AlIrTi (P-62m, No. 189) by r2SCAN meta-GGA => mean Bader basin volume (Ti) 9.8 Å³, mean Bader basin volume (Ir) 28.7 Å³, mean Bader basin volume (Al) 6.8 Å³
FeLaTeO6 (P-31c, No. 163) by r²SCAN+U => mean Bader basin volume (La) 19.3 Å³, mean Bader basin volume (Fe) 7.6 Å³, mean Bader basin volume (Te) 8.4 Å³, mean Bader basin volume (O) 14.5 Å³
ScHf2Sb (Cmcm) by r2SCAN meta-GGA => mean Bader basin volume (Sc) 13.4 Å³, mean Bader basin volume (Hf) 20.4 Å³, mean Bader basin volume (Sb) 37.6 Å³
cupric selenide (F-43m, No. 216) by r2SCAN meta-GGA => mean Bader basin volume (Cu) 14.1 Å³, mean Bader basin volume (Se) 26.1 Å³
Hf4ZrRu5 (P4/mmm) by r2SCAN meta-GGA => mean Bader basin volume (Hf) 12.8 Å³, mean Bader basin volume (Zr) 12.9 Å³, mean Bader basin volume (Ru) 21.0 Å³
BaLaNiNbO6 (P1) by r²SCAN+U => mean Bader basin volume (Ba) 20.5 Å³, mean Bader basin volume (La) 18.4 Å³, mean Bader basin volume (Ni) 8.8 Å³, mean Bader basin volume (Nb) 8.7 Å³, mean Bader basin volume (O) 12.3 Å³
Ca2SnBi (P4/mmm) by r²SCAN+rVV10 => mean Bader basin volume (Ca) 15.4 Å³, mean Bader basin volume (Sn) 41.5 Å³, mean Bader basin volume (Bi) 43.3 Å³
Bi2RbCs2 (C2/c, No. 15) by r²SCAN+rVV10 => mean Bader basin volume (Cs) 42.9 Å³, mean Bader basin volume (Rb) 33.9 Å³, mean Bader basin volume (Bi) 61.3 Å³
ZnPd12Sc3 (P4/mmm, No. 123) by r2SCAN meta-GGA => mean Bader basin volume (Sc) 9.8 Å³, mean Bader basin volume (Pd) 17.1 Å³, mean Bader basin volume (Zn) 11.5 Å³
C11H10N2O2 (Cc) by r²SCAN+rVV10 => mean Bader basin volume (C) 9.8 Å³, mean Bader basin volume (H) 6.3 Å³, mean Bader basin volume (O) 13.8 Å³, mean Bader basin volume (N) 16.2 Å³
C14H24N2O16S2 (P-1, No. 2) by r²SCAN+rVV10 => mean Bader basin volume (C) 9.5 Å³, mean Bader basin volume (H) 3.0 Å³, mean Bader basin volume (O) 17.4 Å³, mean Bader basin volume (N) 11.9 Å³, mean Bader basin volume (S) 5.1 Å³
CrGaTe3 (P21/m, No. 11) by r²SCAN+rVV10 => mean Bader basin volume (Ga) 18.0 Å³, mean Bader basin volume (Cr) 12.6 Å³, mean Bader basin volume (Te) 39.2 Å³
Mg2ZrZn4 (Immm) by r2SCAN meta-GGA => mean Bader basin volume (Mg) 7.2 Å³, mean Bader basin volume (Zr) 15.9 Å³, mean Bader basin volume (Zn) 22.9 Å³
V4MnMgO12 (C2, No. 5) by r²SCAN+U => mean Bader basin volume (Mg) 4.8 Å³, mean Bader basin volume (Mn) 9.6 Å³, mean Bader basin volume (V) 7.4 Å³, mean Bader basin volume (O) 16.5 Å³
low-temperature 2H-barium manganese trioxide by r²SCAN+U => mean Bader basin volume (Ba) 23.0 Å³, mean Bader basin volume (Mn) 6.6 Å³, mean Bader basin volume (O) 13.1 Å³
CuIrRh2Y4 (P4/mmm, No. 123) by r2SCAN meta-GGA => mean Bader basin volume (Y) 14.8 Å³, mean Bader basin volume (Rh) 26.2 Å³, mean Bader basin volume (Ir) 27.9 Å³, mean Bader basin volume (Cu) 21.9 Å³
W6PCl17 (C2, No. 5) by r²SCAN+U+rVV10 => mean Bader basin volume (W) 13.6 Å³, mean Bader basin volume (P) 19.3 Å³, mean Bader basin volume (Cl) 27.3 Å³
LaMgGaGe2 (P3m1) by r2SCAN meta-GGA => mean Bader basin volume (La) 23.4 Å³, mean Bader basin volume (Mg) 6.8 Å³, mean Bader basin volume (Ga) 21.9 Å³, mean Bader basin volume (Ge) 32.9 Å³
Pt2CoTe6 (P-31m, No. 162) by r²SCAN+rVV10 => mean Bader basin volume (Co) 12.3 Å³, mean Bader basin volume (Pt) 21.0 Å³, mean Bader basin volume (Te) 27.2 Å³
Ga4V2Er (I4/mmm, No. 139) by r2SCAN meta-GGA => mean Bader basin volume (Er) 15.6 Å³, mean Bader basin volume (V) 12.6 Å³, mean Bader basin volume (Ga) 18.4 Å³
Cr2NiPd9 (P4/mmm) by r2SCAN meta-GGA => mean Bader basin volume (Cr) 10.6 Å³, mean Bader basin volume (Ni) 11.2 Å³, mean Bader basin volume (Pd) 15.7 Å³
Sr2YRh4Sb3 (P-4m2) by r2SCAN meta-GGA => mean Bader basin volume (Sr) 18.8 Å³, mean Bader basin volume (Y) 15.8 Å³, mean Bader basin volume (Rh) 23.7 Å³, mean Bader basin volume (Sb) 25.4 Å³
Ag2Y (I4/mmm, No. 139) by r2SCAN meta-GGA => mean Bader basin volume (Y) 15.7 Å³, mean Bader basin volume (Ag) 24.0 Å³
Sr2CN2Br2 (C2/m, No. 12) by r2SCAN meta-GGA => mean Bader basin volume (Sr) 18.9 Å³, mean Bader basin volume (C) 6.7 Å³, mean Bader basin volume (N) 19.1 Å³, mean Bader basin volume (Br) 38.7 Å³
alpha-sodium aluminum dioxide (R-3m, No. 166) by r2SCAN meta-GGA => mean Bader basin volume (Na) 7.3 Å³, mean Bader basin volume (Al) 3.2 Å³, mean Bader basin volume (O) 13.5 Å³
Bi2MgMnS4Cl2 (C2/m) by r2SCAN meta-GGA => mean Bader basin volume (Bi) 23.0 Å³, mean Bader basin volume (Mg) 5.8 Å³, mean Bader basin volume (Mn) 11.6 Å³, mean Bader basin volume (S) 26.1 Å³, mean Bader basin volume (Cl) 30.6 Å³
Al2CdTe3Se (P1, No. 1) by r²SCAN+rVV10 => mean Bader basin volume (Cd) 23.3 Å³, mean Bader basin volume (Al) 7.9 Å³, mean Bader basin volume (Te) 45.5 Å³, mean Bader basin volume (Se) 38.4 Å³
InCuMg3 (C2/m, No. 12) by r2SCAN meta-GGA => mean Bader basin volume (Mg) 8.2 Å³, mean Bader basin volume (Cu) 32.5 Å³, mean Bader basin volume (In) 44.1 Å³
Sc4Cu3Te8 (Imm2, No. 44) by r²SCAN+rVV10 => mean Bader basin volume (Cu) 16.0 Å³, mean Bader basin volume (Sc) 11.7 Å³, mean Bader basin volume (Te) 38.8 Å³
K2Ca4Si8O21 (P-1) by r2SCAN meta-GGA => mean Bader basin volume (K) 20.0 Å³, mean Bader basin volume (Ca) 12.5 Å³, mean Bader basin volume (Si) 2.8 Å³, mean Bader basin volume (O) 17.5 Å³
InPd7 (I4/mmm, No. 139) by r2SCAN meta-GGA => mean Bader basin volume (Pd) 15.6 Å³, mean Bader basin volume (In) 14.1 Å³
ZnCd3S4 (P-43m, No. 215) by r2SCAN meta-GGA => mean Bader basin volume (Cd) 20.5 Å³, mean Bader basin volume (Zn) 13.7 Å³, mean Bader basin volume (S) 28.8 Å³